Relaxed structures from a DFT study of interstitial O near the interface of SiO2 on the polar faces of Al0.25Ga0.75N

They can include metastable forms and reference structures, such as a clean host or a free molecule. Learned potentials proposed many of the starting structures, and made any amorphous part.

A periodic cell (Al20Ga59H6N75O74Si33, charge +2), relaxed in r2SCAN:
267
Lattice="11.4786 0 0 -0.4415 11.4701 0 0.8757 -0.6175 24.9292" pbc="T T T"
N 2.306 8.831 0.431
N 8.531 7.155 0.456
N 4.643 11.069 0.57
N 9.418 4.151 0.686
N 6.261 4.884 0.739
N 3.307 5.708 0.713
N 0.184 6.436 0.7
N 5.445 7.929 0.684
N 1.05 3.392 0.848
N 10.768 9.56 0.831
N 7.81 10.354 0.805
N 1.9 0.413 0.861
N 10.394 1.134 0.915
N 7.238 1.9 0.867
N 4.149 2.691 0.952
Ga 8.05 5.403 1.244
Ga 10.322 7.706 1.212
Ga 7.293 8.529 1.207
Ga 4.093 9.309 1.158
Ga 6.809 0.08 1.339
Ga 3.759 0.843 1.306
Ga 11.169 4.694 1.334
Al 5.033 6.156 1.341
Ga 1.937 7.026 1.26
Al 1.064 10.065 1.267
Al 0.611 1.653 1.447
Ga 9.031 2.385 1.396
Ga 2.799 3.967 1.424
Al 9.509 10.86 1.415
Ga 5.926 3.165 1.5
N 7.265 8.502 3.141
N 8.045 5.449 3.248
N 10.314 7.718 3.2
N 4.105 9.233 3.182
N 1.115 9.986 3.192
N 6.784 0.079 3.302
N 3.742 0.849 3.291
N 0.643 1.644 3.317
N 8.984 2.4 3.349
N 11.18 4.686 3.288
N 5.022 6.226 3.259
N 1.994 7.009 3.263
N 9.474 10.803 3.293
N 5.922 3.212 3.421
N 2.823 3.996 3.364
Al 5.504 8.032 3.573
Ga 10.799 9.501 3.848
Ga 1.96 0.326 3.873
Ga 10.342 1.127 3.918
Ga 4.133 2.65 3.942
Ga 1.041 3.432 3.939
Ga 9.401 4.204 3.921
Al 6.329 4.989 3.922
Al 3.277 5.747 3.904
Ga 0.185 6.474 3.868
Ga 8.558 7.22 3.86
Al 2.385 8.761 3.873
Ga 7.697 10.28 3.877
Ga 4.583 11.007 3.911
Ga 7.221 1.868 3.961
N 5.91 8.176 5.405
N 1.936 0.341 5.832
N 6.318 4.974 5.839
N 3.201 5.7 5.826
N 8.625 7.211 5.833
N 2.323 8.754 5.819
N 10.762 9.514 5.809
N 10.326 1.121 5.862
N 7.191 1.815 5.906
N 4.117 2.64 5.894
N 0.977 3.428 5.879
N 9.434 4.204 5.88
N 0.208 6.428 5.853
N 7.671 10.345 5.859
N 4.588 10.973 5.9
O 4.845 7.84 6.211
Al 1.92 6.972 6.438
Al 6.763 0.064 6.493
Ga 3.69 0.847 6.492
Ga 0.615 1.617 6.484
Ga 8.979 2.389 6.463
Ga 5.909 3.144 6.5
Ga 2.744 3.906 6.472
Al 11.176 4.688 6.46
Ga 8.091 5.462 6.528
Ga 10.369 7.731 6.468
Ga 7.424 8.542 6.522
Ga 1.007 10.049 6.474
Ga 9.465 10.805 6.457
Al 3.919 9.367 6.581
Ga 4.908 5.953 6.679
N 1.926 6.953 8.344
N 6.748 0.091 8.392
N 3.662 0.884 8.45
N 0.64 1.565 8.43
N 8.971 2.374 8.387
N 2.796 3.906 8.413
N 11.177 4.663 8.352
N 10.278 7.769 8.425
N 7.123 8.467 8.442
N 4.123 9.255 8.445
N 1.048 10.091 8.448
N 9.429 10.759 8.397
N 5.861 3.212 8.458
N 8.024 5.435 8.485
N 5.032 6.189 8.591
Ga 10.302 1.093 8.998
Ga 7.206 1.892 9.043
Al 4.109 2.667 8.969
Ga 9.412 4.154 9.03
Ga 0.116 6.455 8.967
Ga 2.328 8.743 8.996
Ga 7.65 10.28 9.025
Al 1.95 0.364 9.081
Ga 1.016 3.375 9.054
Ga 3.222 5.663 9.113
Ga 8.514 7.225 9.119
Ga 10.767 9.536 9.113
Ga 4.55 11.062 9.082
Al 6.327 4.916 9.191
Al 5.399 7.999 9.154
N 4.076 2.728 10.806
N 10.289 1.107 10.899
N 9.428 4.092 10.947
N 0.134 6.487 10.893
N 2.334 8.668 10.918
N 7.685 10.279 10.936
N 1.989 0.39 11.027
N 7.248 1.905 10.992
N 0.974 3.299 11
N 6.315 4.914 11.135
N 3.172 5.709 11.084
N 8.52 7.239 11.059
N 5.331 8.07 11.149
N 10.819 9.581 11.12
N 4.523 11.025 11.053
Al 1.847 6.944 11.294
Ga 6.786 0.105 11.55
Ga 11.188 4.663 11.54
Ga 3.799 1.004 11.572
Al 0.54 1.527 11.588
Al 9.01 2.355 11.586
Ga 5.814 3.066 11.617
Ga 9.416 10.827 11.596
Ga 2.732 3.871 11.685
Ga 8.149 5.403 11.681
Ga 7.197 8.536 11.709
Al 3.931 9.336 11.686
Ga 1.175 10.064 11.652
Ga 4.967 6.209 11.829
Ga 10.31 7.74 11.75
O 5.053 1.944 13.043
O 2.644 9.805 13.124
O 11.707 0.927 13.198
H 2.734 3.715 13.206
O 6.953 -0.067 13.314
O 9.315 2.126 13.273
O 11.419 5.145 13.271
H 10.484 7.848 13.281
O 8.736 5.237 13.375
O 7.523 8.906 13.47
O 4.99 6.019 13.644
O 9.085 11.025 13.752
Si 10.296 1.073 13.991
Si 7.496 10.398 14.073
Si 10.12 5.233 14.212
O 3.25 7.7 14.535
Si 5.2 2.264 14.658
O 6.388 3.399 14.742
Si 2.997 9.286 14.683
O 4.407 10.024 14.887
Si 4.113 6.369 14.956
O 3.729 2.734 15.135
O 10.176 3.999 15.234
O 2.968 5.24 15.229
O 10.11 6.563 15.166
O 10.626 1.454 15.52
O 5.595 1.006 15.574
O 6.909 10.466 15.587
O 1.157 3.226 15.7
Si 2.686 3.757 15.83
O 7.753 5.607 15.837
O 1.905 9.545 15.834
Si 5.356 10.902 15.865
Si 11.075 2.946 16.043
Si 7.115 4.093 16.036
O 4.999 6.628 16.325
Si 8.938 6.685 16.273
O 8.645 8.284 16.493
O 10.933 9.659 16.631
O 8.128 3.039 16.724
O 5.901 4.311 17.089
Si 0.972 9.394 17.172
Si 9.484 9.406 17.338
O 4.832 10.547 17.341
O 2.992 3.795 17.39
O 10.609 3.073 17.595
Si 5.565 5.797 17.643
O 8.633 10.764 17.607
O 9.452 6.179 17.721
O 1.079 7.928 17.898
Si 9.044 2.983 18.076
O 1.434 10.531 18.25
O 6.907 6.309 18.446
O 4.384 5.653 18.724
Si 3.131 4.62 18.752
O 9.881 8.92 18.836
Si 5.355 -0.46 18.891
Si 8.465 0.044 18.935
O 8.846 1.602 18.864
Si 8.406 5.795 18.905
O 1.821 5.54 18.971
O 6.89 -0.086 19.117
O 4.483 0.897 19.106
O 8.544 4.183 19.059
Si 1.377 7.066 19.265
Si 1.678 -0.367 19.771
O 3.397 3.442 19.813
O 4.446 9.736 19.798
O 2.091 1.185 19.962
O 2.594 7.817 20.02
Si 3.574 1.859 20.063
O 11.562 6.899 20.244
Si 9.943 9.85 20.176
O 8.644 10.791 20.249
O 11.183 10.876 20.193
O 8.88 6.517 20.264
Si 3.261 9.112 20.713
O 2.144 10.278 20.827
Si 10.174 7.135 21.023
O 10.02 8.723 21.315
O 4.326 1.886 21.496
O 5.841 -0.237 22.056
O 3.652 8.671 22.241
O 10.115 6.449 22.526
Si 5.249 1.163 22.57
O 5.366 4.157 23.237
O 1.558 7.308 23.233
O 6.156 8.637 23.163
O 6.453 1.939 23.348
O 11.502 4.268 23.284
O 2.769 4.69 23.332
O 10.204 1.909 23.386
O 8.807 4.113 23.378
O 7.416 6.244 23.385
O 8.23 -0.561 23.519
O 1.579 0.895 23.498
O 4.71 6.585 23.525
Si 2.696 8.382 23.535
Ga 6.046 10.379 23.508
Si 8.983 6.724 23.646
O 8.751 8.318 23.581
O 10.373 10.349 23.584
O 4.166 0.615 23.72
Ga 7.052 3.726 23.71
Ga 1.208 5.567 23.663
O 1.996 9.86 23.677
Si 10.231 3.455 23.792
Si 4.216 5.061 23.837
Si 6.171 7.228 23.824
Ga 11.309 0.594 23.853
Si 2.735 -0.059 24.026
Si 8.897 9.864 23.957
H 11.591 9.035 24.738
H 8.082 1.257 24.77
H 1.953 2.764 24.751
H 5.115 2.116 24.867

A periodic cell (Al20Ga59H6N75O74Si33), relaxed in r2SCAN:
267
Lattice="11.4786 0 0 -0.4415 11.4701 0 0.8757 -0.6175 24.9292" pbc="T T T"
N 2.293 8.845 0.432
N 8.512 7.174 0.468
N 4.628 11.08 0.565
N 9.405 4.164 0.686
N 3.302 5.728 0.728
N 0.17 6.452 0.71
N 5.431 7.944 0.681
N 1.038 3.405 0.845
N 6.244 4.903 0.751
N 10.755 9.572 0.828
N 7.795 10.356 0.807
N 1.882 0.424 0.852
N 10.379 1.145 0.913
N 7.225 1.913 0.864
N 4.137 2.708 0.947
Ga 10.303 7.72 1.228
Ga 7.257 8.537 1.245
Ga 4.086 9.32 1.184
Ga 6.794 0.091 1.342
Ga 3.746 0.859 1.301
Ga 11.157 4.706 1.342
Ga 8.034 5.415 1.254
Ga 1.928 7.039 1.277
Al 1.051 10.077 1.272
Al 0.597 1.666 1.448
Ga 9.016 2.398 1.4
Ga 2.789 3.983 1.43
Al 5.026 6.185 1.382
Al 9.493 10.869 1.42
Ga 5.91 3.179 1.504
N 8.035 5.459 3.25
N 10.29 7.728 3.208
N 7.228 8.513 3.171
N 4.089 9.255 3.177
N 1.098 9.997 3.186
N 6.774 0.092 3.295
N 3.722 0.869 3.276
N 0.627 1.655 3.31
N 8.973 2.413 3.346
N 11.169 4.697 3.289
N 5.022 6.257 3.297
N 1.983 7.018 3.27
N 9.459 10.813 3.291
N 5.907 3.219 3.419
N 2.81 4.007 3.359
Al 5.479 8.073 3.728
Ga 1.947 0.338 3.873
Ga 10.329 1.135 3.924
Ga 4.115 2.661 3.95
Ga 1.03 3.441 3.945
Ga 9.39 4.217 3.929
Al 6.318 4.993 3.928
Al 3.271 5.753 3.938
Ga 0.172 6.487 3.879
Ga 8.527 7.236 3.878
Al 2.376 8.776 3.877
Ga 10.785 9.513 3.856
Ga 7.682 10.29 3.899
Ga 4.565 11.035 3.92
Ga 7.209 1.878 3.961
N 5.699 8.51 5.541
N 1.917 0.352 5.822
N 6.326 4.938 5.834
N 3.137 5.627 5.838
N 8.555 7.233 5.843
N 2.348 8.775 5.799
N 10.761 9.518 5.808
N 10.312 1.124 5.859
N 7.195 1.825 5.899
N 4.099 2.65 5.895
N 0.943 3.416 5.876
N 9.427 4.216 5.88
N 0.189 6.445 5.856
N 7.673 10.358 5.86
N 4.561 11.067 5.888
O 4.641 7.571 5.986
Al 1.935 6.979 6.42
Al 4.117 9.291 6.428
Ga 9.45 10.805 6.449
Al 6.758 0.074 6.473
Ga 3.674 0.852 6.487
Ga 0.592 1.611 6.479
Ga 8.977 2.397 6.46
Ga 5.899 3.128 6.497
Ga 2.705 3.882 6.481
Al 11.17 4.695 6.459
Ga 8.077 5.465 6.534
Ga 10.328 7.74 6.457
Ga 7.319 8.561 6.522
Ga 1.036 10.042 6.45
Ga 4.891 5.885 6.658
N 11.179 4.658 8.348
N 1.935 6.946 8.329
N 6.76 0.088 8.377
N 3.662 0.874 8.45
N 0.638 1.561 8.426
N 8.973 2.373 8.383
N 2.791 3.886 8.421
N 10.277 7.761 8.41
N 4.187 9.223 8.352
N 1.063 10.085 8.426
N 9.437 10.756 8.391
N 5.861 3.2 8.457
N 8.027 5.427 8.488
N 7.138 8.457 8.462
N 5.044 6.168 8.578
Ga 0.121 6.455 8.948
Ga 2.384 8.749 8.91
Ga 10.302 1.088 8.987
Ga 7.208 1.884 9.034
Al 4.109 2.655 8.966
Ga 9.416 4.151 9.032
Ga 7.656 10.271 9.01
Ga 4.559 11.028 9.024
Al 1.948 0.355 9.056
Ga 1.013 3.369 9.059
Ga 3.233 5.65 9.088
Ga 8.522 7.22 9.119
Al 5.415 7.979 9.133
Ga 10.778 9.527 9.08
Al 6.332 4.905 9.189
N 4.085 2.713 10.804
N 10.296 1.102 10.892
N 9.432 4.086 10.945
N 0.148 6.477 10.873
N 2.36 8.672 10.852
N 7.691 10.271 10.927
N 1.984 0.374 11.008
N 7.255 1.894 10.985
N 0.984 3.29 11.004
N 4.531 11.006 11.02
N 6.322 4.903 11.136
N 3.183 5.701 11.066
N 8.535 7.226 11.058
N 5.34 8.055 11.136
N 10.825 9.563 11.083
Al 1.864 6.946 11.217
Ga 6.791 0.093 11.531
Ga 3.797 0.979 11.508
Ga 11.196 4.661 11.534
Ga 9.431 10.814 11.547
Al 0.544 1.521 11.578
Al 9.018 2.35 11.573
Ga 5.822 3.055 11.61
Ga 1.177 10.035 11.579
Ga 2.738 3.864 11.688
Ga 8.166 5.391 11.686
Ga 7.213 8.521 11.69
Al 3.943 9.317 11.654
Ga 4.973 6.196 11.813
Ga 10.328 7.729 11.752
O 5.086 1.959 13.053
O 2.674 9.733 13.106
O 11.71 0.932 13.194
H 2.783 3.73 13.204
O 6.945 -0.086 13.301
O 9.305 2.112 13.266
O 11.411 5.136 13.27
H 10.539 7.847 13.265
O 8.716 5.251 13.395
O 7.522 8.892 13.46
O 4.992 6.035 13.64
O 9.086 11.015 13.755
Si 10.293 1.062 13.976
Si 7.501 10.385 14.051
Si 10.108 5.231 14.202
O 3.274 7.695 14.63
Si 5.224 2.265 14.659
Si 3.006 9.279 14.682
O 6.397 3.413 14.771
O 4.391 10.056 14.905
Si 4.141 6.355 14.971
O 3.75 2.708 15.161
O 10.175 3.99 15.228
O 3 5.223 15.248
O 10.121 6.545 15.186
O 10.629 1.444 15.51
O 5.641 1.016 15.583
O 6.92 10.449 15.572
O 1.168 3.215 15.69
Si 2.7 3.738 15.828
O 1.889 9.557 15.816
O 7.765 5.591 15.893
Si 5.378 10.909 15.863
Si 11.08 2.938 16.02
Si 7.134 4.076 16.066
O 5.044 6.587 16.338
Si 8.961 6.668 16.289
O 8.647 8.266 16.513
O 10.923 9.668 16.641
O 8.147 3.011 16.742
O 5.931 4.273 17.141
Si 0.97 9.404 17.161
Si 9.477 9.397 17.346
O 2.987 3.776 17.396
O 4.876 10.557 17.35
O 10.635 3.057 17.586
O 8.614 10.748 17.625
Si 5.59 5.768 17.666
O 9.475 6.181 17.748
O 1.076 7.943 17.901
Si 9.077 2.967 18.082
O 1.439 10.546 18.235
O 6.922 6.284 18.488
Si 3.13 4.613 18.748
O 4.39 5.638 18.73
O 9.882 8.913 18.844
Si 5.367 -0.451 18.9
O 8.886 1.589 18.881
Si 8.431 5.783 18.924
Si 8.471 0.04 18.957
O 1.824 5.546 18.951
O 4.481 0.9 19.101
O 8.583 4.17 19.068
O 6.896 -0.058 19.153
Si 1.384 7.07 19.262
Si 1.684 -0.367 19.762
O 3.382 3.442 19.819
O 4.448 9.738 19.791
O 2.102 1.181 19.973
O 2.611 7.812 20.004
Si 3.585 1.862 20.075
Si 9.955 9.845 20.181
O 11.183 10.885 20.171
O 8.902 6.507 20.284
O 11.578 6.891 20.254
O 8.649 10.775 20.265
Si 3.268 9.108 20.714
O 2.136 10.26 20.81
Si 10.193 7.13 21.045
O 10.057 8.722 21.318
O 4.357 1.904 21.489
O 5.79 -0.251 22.068
O 3.646 8.658 22.235
O 10.116 6.457 22.547
Si 5.261 1.167 22.583
O 5.352 4.176 23.246
O 1.547 7.324 23.232
O 6.16 8.643 23.152
O 11.49 4.287 23.287
O 2.761 4.713 23.349
O 6.466 1.937 23.357
O 10.205 1.928 23.374
O 8.787 4.116 23.383
O 7.41 6.262 23.386
O 8.219 -0.554 23.519
O 1.561 0.896 23.481
O 4.694 6.608 23.533
Si 2.695 8.389 23.542
Ga 6.033 10.385 23.507
O 8.757 8.334 23.564
O 10.357 10.365 23.579
O 4.141 0.668 23.724
Ga 7.028 3.719 23.729
Ga 1.198 5.584 23.683
Si 8.971 6.742 23.661
O 2.011 9.878 23.656
Si 10.217 3.471 23.797
Si 6.16 7.242 23.832
Ga 11.294 0.607 23.862
Si 4.213 5.08 23.854
Si 2.727 -0.041 24.021
Si 8.883 9.875 23.965
H 1.943 2.782 24.749
H 11.576 9.041 24.735
H 8.059 1.271 24.767
H 5.103 2.136 24.863

A periodic cell (Al20Ga59H6N75O74Si33), relaxed in r2SCAN:
267
Lattice="11.4786 0 0 -0.4415 11.4701 0 0.8757 -0.6175 24.9292" pbc="T T T"
N 2.284 8.86 0.382
N 8.478 7.166 0.481
N 0.108 6.434 0.622
N 5.42 7.935 0.64
N 4.621 11.043 0.569
N 9.4 4.143 0.654
N 6.253 4.867 0.702
N 3.288 5.71 0.697
N 1.872 0.405 0.843
N 1.011 3.375 0.803
N 10.748 9.556 0.837
N 7.781 10.313 0.836
N 10.368 1.119 0.921
N 7.224 1.888 0.859
N 4.15 2.663 0.908
Ga 1.858 7.066 1.124
Ga 8.034 5.39 1.239
Ga 10.275 7.705 1.219
Ga 4.083 9.282 1.194
Ga 6.786 0.071 1.343
Ga 3.74 0.824 1.296
Ga 2.778 3.917 1.326
Ga 11.15 4.696 1.311
Al 5.054 6.169 1.292
Ga 7.21 8.507 1.301
Al 1.042 10.063 1.278
Al 0.586 1.643 1.449
Ga 9.012 2.383 1.396
Al 9.479 10.845 1.436
Ga 5.912 3.158 1.487
N 1.895 7.084 3.051
N 8.037 5.44 3.229
N 5.031 6.208 3.188
N 10.262 7.722 3.2
N 4.098 9.207 3.208
N 1.095 9.995 3.195
N 6.77 0.081 3.295
N 3.726 0.845 3.271
N 0.628 1.65 3.313
N 8.976 2.404 3.341
N 2.812 3.971 3.273
N 11.18 4.696 3.263
N 7.146 8.475 3.253
N 9.439 10.793 3.308
N 5.91 3.2 3.4
Al 3.218 5.784 3.465
Ga 1.948 0.33 3.877
Ga 10.326 1.123 3.926
Ga 4.123 2.65 3.927
Ga 1.047 3.447 3.93
Ga 9.403 4.209 3.917
Al 6.319 4.97 3.906
Ga 0.173 6.494 3.853
Ga 8.51 7.217 3.887
Al 5.409 7.963 3.86
Al 2.366 8.745 3.866
Ga 10.778 9.5 3.861
Ga 7.656 10.266 3.913
Ga 4.569 11.005 3.912
Ga 7.211 1.867 3.964
O 2.853 6.219 5.101
N 1.939 0.348 5.825
N 6.365 4.957 5.81
N 8.523 7.242 5.846
N 5.411 7.994 5.784
N 2.387 8.765 5.822
N 10.773 9.514 5.812
N 10.322 1.11 5.862
N 7.199 1.83 5.902
N 4.134 2.608 5.873
N 1.018 3.448 5.87
N 9.47 4.205 5.867
N 0.178 6.461 5.85
N 7.624 10.303 5.872
N 4.608 10.983 5.882
N 3.354 5.637 6.348
Al 6.768 0.079 6.486
Ga 3.712 0.809 6.482
Ga 0.615 1.622 6.475
Ga 8.988 2.395 6.46
Ga 5.907 3.178 6.495
Al 11.204 4.704 6.458
Ga 8.116 5.45 6.519
Al 1.911 7.005 6.466
Ga 10.301 7.744 6.463
Ga 7.179 8.505 6.499
Al 4.134 9.235 6.458
Ga 1.053 10.042 6.464
Ga 9.433 10.778 6.45
Ga 2.786 3.822 6.551
Ga 5.154 6.243 6.618
N 11.196 4.666 8.348
N 6.766 0.102 8.385
N 3.682 0.875 8.443
N 0.652 1.58 8.422
N 8.984 2.383 8.382
N 1.897 6.99 8.388
N 10.269 7.774 8.415
N 4.183 9.22 8.38
N 1.064 10.106 8.434
N 9.442 10.768 8.389
N 5.872 3.223 8.456
N 2.815 3.874 8.473
N 8.049 5.435 8.478
N 7.135 8.48 8.47
N 5.106 6.242 8.589
Ga 2.378 8.778 8.945
Ga 10.315 1.099 8.983
Ga 7.217 1.902 9.035
Al 4.137 2.655 8.989
Ga 9.431 4.161 9.034
Ga 3.274 5.686 9.027
Ga 0.101 6.467 8.971
Ga 7.665 10.279 9.011
Ga 4.569 11.032 9.039
Al 1.961 0.373 9.059
Ga 1.027 3.384 9.078
Ga 8.514 7.237 9.116
Ga 10.78 9.537 9.085
Al 6.345 4.934 9.183
Al 5.433 8.013 9.194
N 4.107 2.713 10.82
N 10.312 1.114 10.89
N 9.444 4.098 10.948
N 0.148 6.485 10.894
N 2.368 8.693 10.88
N 7.702 10.283 10.931
N 1.997 0.388 11.013
N 7.269 1.906 10.988
N 0.996 3.303 11.019
N 3.209 5.718 11.029
N 4.543 11.016 11.032
N 6.332 4.915 11.137
N 8.538 7.237 11.059
N 10.832 9.574 11.088
Al 1.879 6.952 11.172
N 5.35 8.082 11.178
Ga 6.804 0.105 11.536
Ga 3.811 0.987 11.529
Ga 9.441 10.827 11.547
Al 0.558 1.534 11.585
Al 9.033 2.362 11.572
Ga 5.839 3.068 11.62
Ga 11.206 4.67 11.553
Ga 1.181 10.051 11.591
Ga 2.761 3.891 11.673
Ga 8.174 5.403 11.687
Ga 7.227 8.534 11.708
Al 3.949 9.336 11.687
Ga 4.979 6.208 11.815
Ga 10.332 7.738 11.764
O 5.099 1.966 13.065
O 2.686 9.763 13.127
O 11.724 0.94 13.199
H 2.816 3.787 13.193
O 6.956 -0.077 13.307
O 9.323 2.126 13.265
O 11.411 5.135 13.291
H 10.525 7.862 13.278
O 8.716 5.264 13.4
O 7.546 8.905 13.475
O 4.994 6.037 13.643
O 9.1 11.031 13.76
Si 10.307 1.074 13.979
Si 7.517 10.4 14.058
Si 10.104 5.239 14.214
O 3.286 7.707 14.638
Si 5.227 2.275 14.67
Si 3.015 9.29 14.696
O 6.402 3.42 14.787
O 4.405 10.058 14.923
Si 4.149 6.364 14.976
O 3.751 2.72 15.165
O 10.163 3.999 15.244
O 10.118 6.552 15.201
O 3.005 5.237 15.261
O 10.638 1.456 15.514
O 5.64 1.025 15.594
O 6.937 10.47 15.579
O 1.167 3.235 15.693
Si 2.701 3.751 15.832
O 1.891 9.56 15.827
O 7.769 5.591 15.912
Si 5.394 10.92 15.869
Si 11.081 2.951 16.028
Si 7.137 4.077 16.085
O 5.056 6.593 16.343
Si 8.962 6.672 16.306
O 8.64 8.268 16.532
O 10.916 9.669 16.646
O 8.146 3.009 16.763
O 5.934 4.277 17.16
Si 0.963 9.405 17.164
O 2.984 3.782 17.403
Si 9.472 9.401 17.359
O 4.903 10.564 17.358
O 10.64 3.064 17.596
O 8.611 10.751 17.644
Si 5.595 5.776 17.674
O 9.478 6.189 17.766
O 1.066 7.944 17.907
Si 9.084 2.971 18.097
O 1.427 10.55 18.236
O 6.924 6.288 18.505
O 4.388 5.652 18.733
Si 3.133 4.622 18.752
Si 5.377 -0.44 18.904
O 8.905 1.594 18.902
Si 8.434 5.787 18.94
O 9.885 8.918 18.856
Si 8.475 0.048 18.976
O 1.826 5.552 18.965
O 4.475 0.902 19.095
O 8.589 4.173 19.084
O 6.898 -0.032 19.177
Si 1.38 7.076 19.268
Si 1.679 -0.353 19.758
O 3.395 3.451 19.823
O 4.458 9.741 19.785
O 2.089 1.199 19.953
O 2.602 7.831 20.006
Si 3.578 1.866 20.065
Si 9.956 9.846 20.195
O 11.187 10.885 20.189
O 8.904 6.506 20.305
O 11.579 6.889 20.269
O 8.65 10.777 20.283
Si 3.271 9.126 20.704
O 2.153 10.291 20.802
Si 10.196 7.13 21.062
O 10.061 8.722 21.332
O 4.339 1.885 21.486
O 5.794 -0.272 22.055
O 3.642 8.682 22.229
Si 5.247 1.138 22.567
O 10.127 6.459 22.572
O 6.16 8.629 23.095
O 5.345 4.157 23.215
O 11.481 4.228 23.22
O 1.548 7.311 23.194
O 6.447 1.912 23.345
O 8.781 4.084 23.335
O 2.746 4.714 23.316
O 10.177 1.884 23.369
O 7.407 6.243 23.367
O 1.542 0.895 23.483
O 4.696 6.592 23.5
Si 2.667 8.404 23.511
Ga 6.02 10.358 23.5
O 8.204 -0.572 23.56
Ga 1.153 5.563 23.606
O 8.732 8.321 23.56
O 1.951 9.876 23.622
O 10.34 10.336 23.608
O 4.127 0.626 23.704
Ga 7.025 3.691 23.691
Si 8.959 6.737 23.67
Si 10.204 3.436 23.76
Si 4.204 5.067 23.81
Si 6.159 7.236 23.791
Ga 11.28 0.579 23.869
Si 2.704 -0.057 24.009
Si 8.866 9.848 23.992
H 1.882 2.726 24.707
H 11.568 9.039 24.746
H 8.067 1.241 24.763
H 5.158 2.064 24.827
